First-principles data

1. InGaZnO4 (amorphous, low density, 5.24 g/cm³), O atom (bonded to 3 In and 1 Zn; to 2 In and 2 Zn without the defect; 2.54 Å from the defect) at an O vacancy with one H 4.2 Å away (charge -1; as H on metal; the missing O was bonded to 2 In and 1 Zn; the metals nearest to the vacant site are In at 1.6 Å, In at 1.8 Å, Zn at 2.2 Å, Zn at 2.6 Å and In at 3.4 Å): r²SCAN (remark: not checked against measurements; a learned potential made the glass; metals trap two of the electrons, and in HSE06 such forms are almost never as stable as charge +1; without the cell's charged background, about 0.2 eV higher per unit of positive charge; with the core hole its sign may differ) initial-state O 1s core-level shift (CLS) from the mean O binding energy in the defect-free film 0.01 eV, O 1s binding energy shift in the initial-state approximation, relative to the same atom without the defect 0.31 eV
2. F-covered monoclinic ZrO2(-111), 18.0 F atoms/nm², reaction Zr* + 4 F* + 2 CH3SH(g) → Zr vacancy + ZrF2(SCH3)2(g) + 2 HF(g) at a top Zr atom (originally bonded to 6 F; already out on the surface, 6.4 Å from its lattice site), 1.33 nm² supercell with the surface rebuilt: HSE06-D3(BJ)//r²SCAN+rVV10 (remark: r2SCAN+rVV10 missed its lab check on which materials etch; the surface has many rebuilt forms, and lower ones may exist; the surface is metastable, as it has a lower form) overall reaction energy per removed atom 4.17 eV
3. otherwise H-covered Si(001)-2×1 whose top layer is Ge, band of the symmetric Ge-Si stretch of Si bonded to two Ge (one mode per cell) at the reacting site after the step SiH2* → Si* + H2(g) (bridging the two atoms of one dimer (Ge and Ge)), 2.4 nm² per periodic cell: r²SCAN+rVV10 (remark: the product may have lower forms) harmonic vibrational wavenumber ν̃ 392 cm⁻¹
4. Zr (space group P6_3/mmc), under (0001)[1-100] shear, all other stress components relaxed: RPBE true shear stress τ at γ = 1.4% 0.40 GPa, true shear stress τ at γ = 3.5% 0.98 GPa, true shear stress τ at γ = 7% 1.86 GPa, true shear stress τ at γ = 10.5% 2.61 GPa, true shear stress τ at γ = 14% 3.12 GPa, true shear stress τ at γ = 15.8% 3.23 GPa
5. free-standing (111) slab of polar orthorhombic (Pca21) ZrO2 with 5 cation layers, bulk P along [001], H2O surface density of 4 per 46 Å² on each of the two faces: LDA on r²SCAN+rVV10 geometries (remark: not checked against measurements; some molecules are loosely bound and turn easily; sensitive to the arrangement of H) electron potential energy in vacuum outside the positive polar surface minus that outside the negative one -1.10 eV
6. silicon (110) passivated with hydrogen except at the sites involved, reaction AsH2* + H* → AsH* + H2(g) (elimination from an adsorbed fragment; the group's H leaves with the other site's H) at two bonded surface atoms (Ge-AsH2 and Ge-H), A_cell = 1.25 nm²: r²SCAN+rVV10 (remark: not checked against measurements) reaction barrier 1.76 eV, overall kinetic barrier (largest E_later − E_earlier over all pairs of states, counting desorption) 1.76 eV
7. SiC (space group F-43m), interstitial Na at the C core of the 30° Shockley partial, Burgers vector 1/6⟨112⟩, line along ⟨110⟩, glide plane (111), core structure: glide set, with its core atoms paired along the line, one defect per 12.3 Å of line: HSE06 on r²SCAN geometries (remark: the same calculation in r2SCAN missed its lab check in Si) defect–dislocation interaction energy, attraction counted as positive, Fermi energy 0.53 eV above the valence band edge 4.48 eV, defect–dislocation interaction energy, attraction counted as positive, Fermi energy 2.23 eV above the valence band edge 4.48 eV
8. rutile GeO2, W at the Ge position (W_Ge), N↑ − N↓ equivalent to 0 μB at q = +2 and 1 μB at q = +1: r²SCAN + one-dimensional multiphonon theory with HSE06 coupling (remark: other routes probably dominate; such values missed their lab check badly, and real capture can be far faster) electron capture cross section by direct multiphonon emission at 300 K for the defect in charge state +2 4.7e-17 cm², direct non-radiative multiphonon capture cross-section for holes at 300 K, defect initially in charge state +1 1.3e-24 cm²
9. IrSi (space group Pnma), vanadium at the Si position: r²SCAN (remark: not checked against measurements) dissolution energy of V with elemental bulk V and Si as reference states 1.29 eV
10. Si2H6* → SiH3SiH2* + H* step on Si-terminated t-MoSi2(112) at a C6H6 precoverage of 1.8 nm⁻², slab cell with a surface area of 1.65 nm²: harmonic transition-state theory on RPBE//rev-vdW-DF2 (remark: DFT didn't follow the whole path; the reactant is unbound in this method, so this means little) log10 of the forward rate constant in s⁻¹ at 200 °C 6.5, log10 of the forward rate constant in s⁻¹ at 300 °C 7.4, log10 of the forward rate constant in s⁻¹ at 400 °C 7.9
11. β-Si3N4(0001) slab with 6.0 NH2 and 6.0 NH surface sites per nm², reaction N-H* + Y(MeCp)3 → N-Y(MeCp)2* + MeCpH (first ligand exchange), A_cell = 1.50 nm²: HSE06-D3(BJ)//r²SCAN+rVV10 with a ωB97M-V cluster correction (remark: not checked against measurements) energy change on reactant adsorption (adsorbed minus separated) -1.20 eV, overall reaction energy ΔE (isolated reactants → isolated products) 0.44 eV, energy of the adsorbed products relative to the separated reactants, prior to desorption -0.15 eV, desorption energy E_des of the gaseous product 0.60 eV
12. CH3C(CH2)OH adsorbed on Al-terminated NiAl(100): RPBE//rev-vdW-DF2 (remark: the same calculation in rev-vdW-DF2 missed its lab check on binding energies) harmonic ΔG_ads at 200 °C, 10 Pa 0.04 eV, harmonic ΔG_ads at 300 °C, 10 Pa 0.32 eV, harmonic ΔG_ads at 400 °C, 10 Pa 0.60 eV